We ran rev-vdW-DF2 on Cl* on Al-terminated Al$_{3}$Ti(110) with C preadsorbed at a coverage of 10.7 nm⁻² (periodic surface cell of 1.4 square nanometres) (remark: this method missed its lab check on clean surfaces; the surface itself rearranges; the layer rearranges into a lower form than its reference; the layer has a lower arrangement that the search missed; may include a further rebuilding of the surface) and found that its binding energy to the surface (negative if bound) is -4.76 eV.